Crystal	Symmetry	System	experiment	Method	Remark	Result
monoclinic Ba2BrP7	#11	H_i	-	the study of a defect (r2SCAN, against HSE06's band edges)	-	defect formation energy at mid-gap under the most favorable growth conditions 1.32 eV; formation energy of H_i⁺ at the VBM 0.17 eV
tetragonal Ag4O4Si	#86	-	-	r2SCAN	no self-trapped carrier was found	electron self-trapping energy 0.00 eV
orthorhombic In2MgN4Sn	#31	(210) surface	-	r2SCAN+rVV10	-	surface energy 1.77 J/m²
tetragonal AlBa2FO9SiSr4	#82	-	-	an estimate of Ce³⁺'s light (r2SCAN+U ΔSCF and a learned potential's force constants, scaled to measurement)	-	estimated photon energy of 5d → 4f emission from trivalent cerium 2.84 eV
monoclinic BPS4	#4	-	BPS4 (α, orthorhombic, I222): density = 1.98 g/cm³ (experimental, not X-ray)	r2SCAN+rVV10	-	crystallographic density Dx 2.34 g cm⁻³; energy above the lowest-energy combination of other phases -27 meV atom⁻¹; energy of cohesion 4.04 eV per atom
tetragonal InIrTi2	#129	-	-	PBEsol	-	volume per atom 16.9 Å^3/atom
rhombohedral Cs4NbS3Sb	#160	-	-	a fit to the RPA's screening (on r2SCAN's bands)	-	inverse screening length μ 1.13 Å⁻¹
monoclinic CGe7In8O28	#8	spin polarization neglected	-	r2SCAN	-	ΔEf -1.76 eV per atom
orthorhombic FeRu2Te3Zr3	#44	-	-	r2SCAN+rVV10	-	modulus of elasticity in shear 72 GPa; E-modulus 186 GPa
BiScO3	R3c	-	-	r2SCAN	with spin-orbit coupling	energy above the lowest-energy combination of other phases 33 meV atom⁻¹
monoclinic HHf20KTe8	#6	-	-	r2SCAN+rVV10	-	bulk modulus B0 39 GPa
tetragonal BeGe4Sb2Ti3	#129	(001) surface	-	r2SCAN	-	surface energy 0.91 J/m²
orthorhombic AlNiY	#62	-	-	PBEsol	-	ΔEf -0.61 eV per atom
NbFeAs	F-43m	elements: metals	-	r2SCAN	-	formation energy E_f of the most favorable swap defect between two different elements 4.61 eV
orthorhombic OSnTi8	#20	-	-	PBEsol	-	theoretical electronic band gap 0.00 eV
orthorhombic Mo3N4W	#36	-	-	r2SCAN	-	volume per atom 10.1 Å^3/atom
tetragonal NaTe6Tl9	#87	-	-	r2SCAN	-	ΔEf -0.41 eV per atom
TaNi4Be	R3m	(01-15) surface, no spin	-	r2SCAN	-	surface energy 2.68 J/m²
orthorhombic AlAsNiO5	#62	-	-	r2SCAN+U	-	crystallographic density Dx 4.64 g cm⁻³; energy above the lowest-energy combination of other phases 26 meV atom⁻¹
hexagonal MoN2Zn	#186	-	-	r2SCAN	-	volume per atom 10.5 Å^3/atom
RbBe2Al7V2O18	R-3m	-	-	r2SCAN	-	crystallographic density Dx 3.45 g cm⁻³; energy above the lowest-energy combination of other phases 58 meV atom⁻¹; energy of cohesion 6.13 eV per atom
Ruddlesden–Popper O7Sr3Ti2	#139	(001) surface	-	r2SCAN	-	surface energy 0.73 J/m²
InHf3N2	P63/mmc	-	-	r2SCAN	-	crystallographic density Dx 12.53 g cm⁻³; energy above the lowest-energy combination of other phases 27 meV atom⁻¹; energy of cohesion 6.55 eV per atom; electronic DOS g(EF) 0.39 per eV per atom
orthorhombic AlKP2	#20	-	-	HSE06	-	volume per atom 24.7 Å^3/atom